First-principles data

Within r2SCAN meta-GGA, K6TaNb5O18 (space group Pmm2, no. 25) is found to have a net magnetic moment of 0.00 μB/atom.

Within r2SCAN+rVV10, interstitial Ag in TlMg3In5Te12 (space group I-4) is found to have a volume that one added Ag atom takes up of 20.6 Å³ and a change of the cell's net moment with one Ag atom added of 0.00 μB.

Within r2SCAN+rVV10, the (11-20) surface plane of AlSiCN (space group P3m1, no. 156) (against: TiO2) is found to have a semilocal ionisation energy of 4.42 eV and a semilocal electron affinity of 2.98 eV.

Within r2SCAN0, Ba24CuHf5O36 (space group P-1, no. 2) (remark: the magnetic order is undecided) is found to have a net magnetic moment of 0.02 μB/atom.

Within r2SCAN+rVV10, against HSE06's band edges, a H_i center in GeBr2 (space group Pnma, no. 62) is found to have a defect's donor level, below the conduction-band bottom of 1.05 eV, a defect's acceptor level, above the valence-band top of 0.87 eV and a defect's deepest level, from the nearer band edge of 0.87 eV.

Cs2CuVTe4 (space group C2/c, no. 15) (spin-restricted) was studied in r2SCAN+rVV10, where its bulk modulus equals 15 GPa.

Within r2SCAN meta-GGA, Mg2Zn2CrN4S (space group C2, no. 5) is found to have a formation energy of -0.65 eV/atom.

Within r2SCAN meta-GGA, the (201) surface plane of alpha-LiFePO4 (remark: may be polar) is found to have a surface energy of 0.85 J/m2.

Cs5Ba4Nb4O16 (space group Cmmm, no. 65) (compare: mixture) was studied in BEEF-vdW against the same mixture relaxed again (remark: relaxed again to a b axis 19% longer than its try's), where its energy in BEEF-vdW above the mixture of its competing phases equals 82 meV per atom.

NdMoN3 (space group R3c, no. 161) was studied in r2SCAN meta-GGA (remark: 4f moments left out), where its net magnetic moment equals 0.00 μB/atom.

Within r2SCAN meta-GGA, HfTiO4 (space group Pca21, no. 29) is found to have a depth of the self-trapped hole's level of 1.64 eV and a hole self-trapping energy of 0.61 eV.

Within r2SCAN+rVV10, PbBiCuO2Se (space group P4/nmm) (orbitals: Bi Cu O Pb Se) is found to have a share of Pb p at the bottom of a free layer's empty states of 0.00 %, a share of Se s at the bottom of a free layer's empty states of 9 % and a share of Se p at the bottom of a free layer's empty states of 3 %.

Within r2SCAN meta-GGA, In(CN2)F (space group Cmmm, no. 65) is found to have a net magnetic moment of 0.00 μB/atom.

BaW6O12 (space group I4/m, no. 87) was studied in r2SCAN meta-GGA, where its largest atomic moment equals 0.43 μB, its magnetisation equals 0.00 T and its lead of parallel spins over the best other order equals -19 meV per magnetic atom.

Gd3AlS6 (space group Cmc21, no. 36) was studied in r2SCAN meta-GGA, where its volume equals 23.4 Å³/atom.

Hf4TaC5 (space group R-3m, no. 166) was studied in r2SCAN meta-GGA, where its net magnetic moment equals 0.00 μB/atom.

BaNi4O8 (space group R-3m, no. 166) was studied in r2SCAN+U, where its volume equals 13.7 Å³/atom.

Within r2SCAN+rVV10, La2IrSi3 (space group P6/mmm, no. 191) is found to have a density of 7.12 g/cm³, an energy above competing phases of -42 meV/atom, a cohesive energy of 6.08 eV/atom and a states at Fermi level of 0.32 per eV per atom.

The (100) surface plane of La4V3O12(PO4) (space group P1, no. 1) was studied in r2SCAN meta-GGA, where its surface energy equals 0.58 J/m2.

Within r2SCAN meta-GGA, Zr2CN (space group I41/amd, no. 141) is found to have a shear modulus of 184 GPa and a Young's modulus of 442 GPa.

The (2-1-12) surface plane of Ta6CN2 (space group P-31m, no. 162) was studied in DFT (PBEsol), where its work function equals 3.94 eV.

Pb2CdZnBr8 (space group I-4) was studied in r2SCAN+rVV10, where its volume equals 30.3 Å³/atom.

Within r2SCAN meta-GGA, the (013) surface plane of Y7Co6Al5 (space group Pmn21, no. 31) is found to have a surface energy of 1.16 J/m2.

LiMg16Zn15Te31F (space group Cm) was studied in HSEsol, where its volume equals 30.6 Å³/atom.